## Rh4InSn6 (100) surface [I-42m], thickness t = 10.3 Å
vdW-DF2 results
work function: 4.71 eV